crystal & case & functional & remark & result \\
\hline
reduced-density amorphous InGaZnO$_4$ (ρ = 5.53 g cm⁻³) & O atom (bonded to 1 In and 2 Ga; 3.68 Å from the defect) at interstitial H (charge -1; as H on metal; nearest metals Ga at 1.5 Å, Ga at 2.5 Å, Zn at 2.8 Å, Ga at 3.3 Å and Ga at 3.4 Å) & LAK on r2SCAN geometries & such values missed their lab check; a learned potential made the glass; usually not the lowest form at this charge; includes a lasting rearrangement of the glass & oxygen-17 quadrupolar coupling C_Q 4.96 MHz \\
α-quartz SiO$_2$(0001) with a geminal silanol density of 9.7 nm⁻² & etch step (*O)SiF3 + HCl(g) + NH3(g) → *OH + NH3(g) + SiClF3(g) (HCl breaking the last Si-O back bond, with NH3 as the proton's relay; once the site has reacted with 1 HF), 1.44 nm² supercell & r2SCAN+rVV10 & - & new O-H bond length in the product 0.98 Å \\